DFT results

We ran r²SCAN molecular dynamics on the recoil ejection of Br from the surface of Br/Cu(110) at a coverage of 5.6 atoms/nm² (single trajectory, topmost Br bonded to 2 Cu atoms of the slab and given 3.989 eV of kinetic energy along the outward normal, 0.72 nm² supercell, T = 0 K) and found that its kinetic energy of the Br along the normal (at 17.16 fs) is 3.31 eV, its kinetic energy of the Br along the normal (at 37.75 fs) is 2.28 eV, its kinetic energy of the Br along the normal (at 62.96 fs) is 1.48 eV, its kinetic energy of the Br along the normal (at 88.48 fs) is 1.06 eV and its kinetic energy of the Br along the normal (at 123.79 fs) is 0.78 eV.